Simulation summary

Formula; Space group; Case; Method; Density of states within about 0.4 eV of the Fermi energy [states/eV per atom]
Ti3W3Al2C4 (titanium tungsten aluminum carbide); P3m1, #156; -; HSE12+SOC; 0.326
γ-Nb4N3; -; Sc at the Nb position (4-fold site), site fraction 1/20; DFT-r2SCAN; 0.410
ordered Ge0.0625Si0.9375; R3, #146; P at the Si position (site 5 of 7), site fraction 1/30; HISS+SOC; 0.156
Sc2Nb2BiAs (scandium niobium bismuth arsenide); Cmcm, #63; -; r2SCAN+rVV10; 0.658